First-principles data

| compound | space group | theory | theoretical band gap with SOC [eV] |
|---|---|---|---|
| CePt3Be2 | P6/mmm, no. 191 | DFT-r2SCAN | 0.00 |
| Ta3Cr3N | Fd-3m, no. 227 | DFT-r2SCAN | 0.00 |
| ScMg8Au6 | R-3, no. 148 | DFT-r2SCAN | 0.00 |
| LaY3Al4O12 | R32 | DFT-HSE06 | 6.49 |
| Pb3Mn2PaO9 | P-3m1, no. 164 | r2SCAN+U | 0.00 |
| La11Ir4In9 | Cmmm | DFT-r2SCAN | 0.00 |
| Ca3Pt2Zn | Pnma, no. 62 | DFT-r2SCAN | 0.00 |
| Ag7Te5 | C2/m, no. 12 | r2SCAN+rVV10 | 0.00 |
| Y3Pd2Au3 | P-62m, no. 189 | DFT-r2SCAN | 0.00 |
| La21Co8Sn7C12 | Fm-3m | DFT-r2SCAN | 0.00 |
| W7Mo5 | C2/m, no. 12 | DFT-r2SCAN | 0.00 |
| YFe4Sn6 | I-42m, no. 121 | DFT-r2SCAN | 0.00 |
| Au3Bi | R-3m, no. 166 | DFT-HSE06 | 0.00 |
| PdCu3Au4 | P4/mmm, no. 123 | DFT-r2SCAN | 0.00 |
| AgBi2IrO6 | R3, no. 146 | DFT-r2SCAN | 0.00 |
| Li2Pd5Sn | I4/mmm, no. 139 | DFT-r2SCAN | 0.00 |